Calculations on RbLiGeF6 (P312) (+3% biaxial strain in the (11-20) plane) with HSE06+BSE yield a median energy of optical transitions of 13.80 eV.
Calculations on Ir₈Cu (I4/mmm) with PET-OMat-S (machine-learned potential) yield a bulk modulus B0 of 300 GPa.